* SiI₃CH₂CHCH₂ adsorbate on Ni-terminated δ-Ni₂Si(100) (lattice axes b < a < c): optB88-vdW//rev-vdW-DF2 (remark: the same calculation in rev-vdW-DF2 missed its lab check on binding energies; some starts fell apart, so it may be short-lived) harmonic ΔG_ads at 200 °C, 10 Pa -0.87 eV, harmonic ΔG_ads at 300 °C, 10 Pa -0.55 eV, harmonic ΔG_ads at 400 °C, 10 Pa -0.23 eV
* Al(N(CH3)2)2(MeCp) adsorbed on Al/Sc-terminated Al3Sc(111): r2SCAN+rVV10//rev-vdW-DF2 (remark: the same calculation in rev-vdW-DF2 missed its lab check on binding energies) harmonic ΔG_ads at 200 °C, 10 Pa -0.56 eV, harmonic ΔG_ads at 300 °C, 10 Pa -0.21 eV, harmonic ΔG_ads at 400 °C, 10 Pa 0.13 eV